DFT results

1. Cs5GeAs3 [Pnma]: r2SCAN+rVV10 gravimetric heat capacity at constant volume (298 K) 0.228 kJ/(kg K)
2. Ba2(C3O3N3)(OCN) [P-1]: r2SCAN meta-GGA electron polaron coupling constant α 5.72, valence-band Fröhlich constant 18.5, mean longitudinal optical phonon energy 36 meV
3. carborundum [P63mc]: r2SCAN meta-GGA elastic stiffness constant C11 525 GPa, elastic stiffness constant C12 110 GPa, elastic stiffness constant C13 51.8 GPa, elastic stiffness constant C33 576 GPa, elastic stiffness constant C44 174 GPa
4. Sr2PN3 [Cmce]: r2SCAN meta-GGA RMS atomic displacement (N, a axis, 298 K) 0.076 Å, square root of the b-axis mean-square displacement of N at 298 K 0.080 Å, r.m.s. amplitude of thermal vibration of N along the c-axis at T = 298 K 0.074 Å